Simulation summary

monoclinic Rb2H2Te in C2/c, no. 15, +1.6% (100) biaxial strain / mBEEF / strain energy Es: 0.677 meV per atom / avg. in-plane stress (+ = tension): 0.215 GPa
trigonal Li3YSc2S3Te3 in P31m, no. 157 / r2SCAN / mass per unit volume: 3.781 g/cm^3 / average distance from each atom to its closest neighbor: 2.535 Å / lattice parameter along the a axis: 7.062 Å / unit-cell edge length c: 6.901 Å / mean Y–neighbor distance (3 nearest neighbors): 2.728 Å / mean Sc–neighbor distance (3 nearest neighbors): 2.592 Å
NaLi2BiCl6 in R3 / PET-OMat-S (machine-learned potential) / VRH shear modulus G: 8.61 GPa / Hill Young's modulus EH: 22.23 GPa / single-crystal elastic constant C11: 35.10 GPa / single-crystal elastic constant C12: 14.16 GPa / single-crystal elastic constant C13: 8.60 GPa / single-crystal elastic constant C33: 28.45 GPa
rhombohedral Sc2GaAl2N5 in R3m, no. 160 / HSE06 / theoretical lowest direct bandgap: 2.749 eV
cubic BAs in F-43m, at 6 GPa / r2SCAN / lattice parameter along the a axis: 4.722 Å / mass per unit volume: 5.410 g/cm^3 / average distance from each atom to its closest neighbor: 2.045 Å / d_min(B–first shell): 2.045 Å / distance from B to its farthest first-shell neighbor: 2.045 Å / relative volume variation: -3.856 %; vs expt.: BAs (F-43m) at ambient pressure: a = 4.777 Å; BAs (zincblende, F-43m) at ambient pressure: density = 5.22 g/cm³ (300 K)
Pb4S2SeTe in I-4m2 / r2SCAN / directionally averaged hole effective mass (harmonic mean): 0.124 m_0
GaTe in R-3m / LDA / density of states N(E) averaged over approximately EF ± 0.2 eV: 0.031 states/eV per atom
monoclinic Ge3SnO8 in P2/m, no. 10 / TASK / theoretical E_gap: 2.8 eV
monoclinic CdZn2PBr3 in Pm, no. 6 / HSE06 / E_form: -0.8 eV/atom
tetragonal LaTiGaGe2 in I-4m2, no. 119 / PBEsol (remark: without LO-TO splitting) / maximum zone-center phonon frequency (no LO-TO splitting): 270 1/cm
trigonal Al2BP2As in P3m1, no. 156 / r2SCAN / directionally averaged hole effective mass (harmonic mean): 0.284 m_0
tetragonal Mg2TeSe in P4/mmm, no. 123 / LDA (remark: doubtful: it includes the strain energy of another functional's geometry) / ΔH_mix relative to MgSe (Fm-3m) and MgTe (Fm-3m): 54.53 meV per atom
ZrAuMg4 in P6/mmm / r2SCAN / mass per unit volume: 5.359 g/cm^3 / average distance from each atom to its closest neighbor: 2.845 Å / lattice parameter along the a axis: 4.806 Å / unit-cell edge length c: 5.970 Å / mean bond length between the Mg site and its 3 nearest neighbours: 2.775 Å
trigonal GaSiSb in P-3m1, no. 164, with the lattice vectors of GaGeSb / LDA / wavenumber of the lowest-lying optical phonon at the Brillouin zone centre (negative if imaginary): 43.44 1/cm
hexagonal Nb2CSb in P6_3/mmc, no. 194, with the lattice vectors of Hf2CSb / MS1 / theoretical E_gap: 0.0 eV
Hf3Ru2Au in P4/mmm / HSE06 (remark: without LO-TO splitting) / maximum zone-center phonon frequency (no LO-TO splitting): 210 1/cm
hexagonal SrPt3Cu2 in P6/mmm, no. 191 / PET-OMat-S (machine-learned potential) / single-crystal elastic constant C44: 54.19 GPa / Poisson's ratio (Voigt–Reuss–Hill average): 0.301 / longitudinal sound velocity vl (polycrystalline): 4.059 km/s / polycrystalline transverse sound velocity: 2.164 km/s / elastic-constant Debye temperature TD: 275.7 K
monoclinic Al2BiPTe4 in P2/m, no. 10 / PET-OMAD-S (machine-learned potential) / VRH shear modulus G: 17.88 GPa / Hill Young's modulus EH: 48.55 GPa / Poisson's ratio (Voigt–Reuss–Hill average): 0.358 / longitudinal sound velocity vl (polycrystalline): 3.538 km/s / polycrystalline transverse sound velocity: 1.665 km/s / elastic-constant Debye temperature TD: 188.6 K
orthorhombic dicobalt carbide (Co2C) in Pnnm, no. 58, biaxially strained by -2.25% in the (001) plane, cell otherwise fixed / LAK / density of states N(E) averaged over approximately EF ± 0.2 eV: 0.871 states/eV per atom / strain energy Es: 18.06 meV per atom / avg. in-plane stress (+ = tension): -14.75 GPa
rhombohedral In4GaP3As2 in R3m, no. 160, uniaxial strain ε = -1.5% along [11-20] / GFN1-xTB (tight binding) / mean atomic volume: 26 Å³/atom
CrB-type yttrium monosilicide in Cmcm, no. 63 / r2SCAN / density of states N(E) averaged over approximately EF ± 0.2 eV: 0.479 states/eV per atom / average Fermi velocity: 4.625 10⁵ m/s
Hg5S2Se3 in Imm2 / PBEsol / wavenumber of the lowest-lying optical phonon at the Brillouin zone centre (negative if imaginary): 19.08 1/cm
cubic Ti3Rh in Fm-3m, no. 225 / LAK (remark: not the ground state) / theoretical E_gap: 0.0 eV
rhombohedral NaAg2InCl6 in R3, no. 146, -1.5% (0001) biaxial strain / HISS / theoretical lowest direct bandgap: 4.058 eV
tetragonal InGa5As6 in P-4m2, no. 115 / r2SCAN / lattice parameter along the a axis: 4.054 Å / unit-cell edge length c: 17.27 Å / mass per unit volume: 5.342 g/cm^3 / average distance from each atom to its closest neighbor: 2.474 Å
tetragonal VPd2Au in P4/mmm, no. 123 / r2SCAN / E_form: -0.2 eV/atom
tetragonal OsGaAl in I4mm, no. 107 / mTASK / theoretical E_gap: 0.5 eV
monoclinic Ta2O3 in C2/c, no. 15 / LDA / mean atomic volume: 11 Å³/atom
NaIrF6 in R-3, +1.5% uniaxial strain along [1-100] / HSE06 / largest local magnetic moment (spin contribution): 1.400 Bohr magnetons
CsCuS in Cmcm, +2.4% uniaxial strain along [010] / r2SCAN (remark: without LO-TO splitting) / maximum zone-center phonon frequency (no LO-TO splitting): 418 1/cm
rhombohedral Ge5HfN8 in R-3m, no. 166 / PET-MAD-S 1.6 (machine-learned potential) / E_form: -0.3 eV/atom
trigonal MgZnTe2 in P3m1, no. 156 / PET-OMAD-S+D3(BJ) (machine-learned potential) / mean atomic volume: 29 Å³/atom